Computed values

wz-GaN:Mg,Sn with 25% Mg and 25% Sn as percentages of all cation sites (fully relaxed, single Ga24Mg12Sn12N48 SQS, single domain) was studied in hybrid DFT (HSE06) (remark: not checked against measurements), where its piezoelectric tensor element e33 equals 1.16 C/m2, its piezoelectric tensor element e31 equals -0.50 C/m2, its piezoelectric tensor element e15 equals -0.34 C/m2 and its thin-film piezoelectric stress constant e31,f (clamped) equals -0.86 C/m2.

Within DFT (PBEsol), wurtzite GaN containing 50 at.% lutetium relative to total cations (fully relaxed, single Ga24Lu24N48 SQS, single domain) (remark: not checked against measurements) is found to have a piezoelectric tensor element e33 of 2.39 C/m2, a piezoelectric tensor element e31 of -0.59 C/m2, a piezoelectric tensor element e15 of -0.20 C/m2 and a thin-film piezoelectric stress constant e31,f (clamped) of -2.40 C/m2.

Within DFT (PBEsol), polar orthorhombic (Pca21) Hf0.5Zr0.5O2 with Ca on 6.25% of the cation sites and compensating vacancies on 3.12% of the O sites (stress-free, one quasi-random Hf15Zr15Ca2O62 cell, single domain, axis 1 the long one and 3 along the polarization as counted from fluorite) (remark: not checked against measurements) is found to have a piezoelectric tensor element e33 of -1.10 C/m2, a piezoelectric tensor element e31 of -0.89 C/m2, a piezoelectric tensor element e32 of -1.47 C/m2, a piezoelectric tensor element e15 of -0.15 C/m2 and a piezoelectric tensor element e24 of 0.63 C/m2.

Within hybrid DFT (HSE06), polar orthorhombic (Pca21) Hf0.5Zr0.5O2 with In on 3.12% of the cation sites and Ta on 3.12% of the cation sites (stress-free, one quasi-random Hf15Zr15InTaO64 cell, single domain, axis 1 the long one and 3 along the polarization as counted from fluorite) (remark: not checked against measurements) is found to have a piezoelectric tensor element e33 of -1.39 C/m2, a piezoelectric tensor element e31 of -2.16 C/m2, a piezoelectric tensor element e32 of -1.61 C/m2, a piezoelectric tensor element e15 of -0.35 C/m2 and a piezoelectric tensor element e24 of 0.57 C/m2.

polar orthorhombic ZrO2 whose cation sites are 6.25% Al and 3.12% Si, with 1.56% of the O sites vacant to compensate (σ = 0, Zr29Al2SiO63 SQS (one configuration), monodomain, direction 1 = longest axis, direction 3 = +P defined from the fluorite structure) was studied in DFT (LDA) (remark: not checked against measurements; the polar phase is strongly distorted), where its piezoelectric tensor element e33 equals -1.68 C/m2, its piezoelectric tensor element e31 equals -0.72 C/m2, its piezoelectric tensor element e32 equals -1.94 C/m2, its piezoelectric tensor element e15 equals -0.25 C/m2 and its piezoelectric tensor element e24 equals 1.00 C/m2.

wurtzite Al0.83Sc0.17N containing 4.17 at.% lutetium relative to total cations (fully relaxed, single Al38Sc8Lu2N48 SQS, single domain) was studied in hybrid DFT (HSE06) (remark: not checked against measurements), where its piezoelectric tensor element e33 equals 1.99 C/m2, its piezoelectric tensor element e31 equals -0.68 C/m2, its piezoelectric tensor element e15 equals -0.30 C/m2 and its thin-film piezoelectric stress constant e31,f (clamped) equals -1.62 C/m2.

ZrO2 in the polar orthorhombic Pca2_1 phase (single-domain (011) epitaxial film at -1% in-plane biaxial strain, 1 ∥ long axis, 3 ∥ polarization defined relative to the fluorite phase) was studied in DFT (PBEsol) (remark: not checked against measurements), where its piezoelectric tensor element e33 equals -1.59 C/m2, its piezoelectric tensor element e31 equals -1.22 C/m2, its piezoelectric tensor element e32 equals -1.69 C/m2, its piezoelectric tensor element e15 equals -0.16 C/m2 and its piezoelectric tensor element e24 equals 0.83 C/m2.

polar orthorhombic (Pca21) HfO2 with Gd on 6.25% of the cation sites and compensating vacancies on 1.56% of the O sites ((111) film at -1% biaxial strain, one quasi-random Hf30Gd2O63 cell, single domain, axis 1 the long one and 3 along the polarization as counted from fluorite) was studied in DFT (r2SCAN) (remark: not checked against measurements), where its piezoelectric tensor element e33 equals -1.31 C/m2, its piezoelectric tensor element e31 equals -1.36 C/m2, its piezoelectric tensor element e32 equals -1.40 C/m2, its piezoelectric tensor element e15 equals -0.20 C/m2 and its piezoelectric tensor element e24 equals 0.63 C/m2.

Within r²SCAN+rVV10, wz-ZnO:Na,Ga with 16.7% Na and 16.7% Ga as percentages of all cation sites (fully relaxed, single Zn32Na8Ga8O48 SQS, single domain) (remark: not checked against measurements) is found to have a piezoelectric tensor element e33 of 1.22 C/m2, a piezoelectric tensor element e31 of -0.57 C/m2, a piezoelectric tensor element e15 of -0.47 C/m2 and a thin-film piezoelectric stress constant e31,f (clamped) of -1.25 C/m2.

Within r²SCAN+rVV10, polar orthorhombic ZrO2 whose cation sites are 3.12% La and 3.12% Ga, with 1.56% of the O sites vacant to compensate (σ = 0, Zr30LaGaO63 SQS (one configuration), monodomain, direction 1 = longest axis, direction 3 = +P defined from the fluorite structure) (remark: not checked against measurements) is found to have a piezoelectric tensor element e33 of -1.82 C/m2, a piezoelectric tensor element e31 of -1.52 C/m2, a piezoelectric tensor element e32 of -2.04 C/m2, a piezoelectric tensor element e15 of -0.20 C/m2 and a piezoelectric tensor element e24 of 0.58 C/m2.

O-deficient orthorhombic Pca2_1 Hf0.5Zr0.5O2 with uncompensated vacancies on 1.56% of the O sites (σ = 0, Hf16Zr16O63 SQS (one configuration), monodomain, direction 1 = longest axis, direction 3 = +P defined from the fluorite structure) was studied in hybrid DFT (HSE06) (remark: not checked against measurements), where its piezoelectric tensor element e33 equals -1.48 C/m2, its piezoelectric tensor element e31 equals -1.81 C/m2, its piezoelectric tensor element e32 equals -1.56 C/m2, its piezoelectric tensor element e15 equals -0.29 C/m2 and its piezoelectric tensor element e24 equals 0.59 C/m2.

Within DFT (PBEsol), wurtzite ZnO with Se on 8.33% of the anion sites (stress-free, Zn48O44Se4 cell, single domain) (remark: not checked against measurements) is found to have a piezoelectric tensor element e33 of 1.22 C/m2, a piezoelectric tensor element e31 of -0.56 C/m2, a piezoelectric tensor element e15 of -0.45 C/m2 and a thin-film piezoelectric stress constant e31,f (clamped) of -1.15 C/m2.